DFT results

According to r2SCAN+U, Ca2 Fe2 O7 (space group No. 227) has a saturation magnetization of 0.57 T and a spin polarisation at the Fermi level of 100 %.
According to DFT (r2SCAN), Co23 Zr6 (space group No. 225) has a mean Zr Bader volume of 14.8 Å³ and a mean Co Bader volume of 12.6 Å³.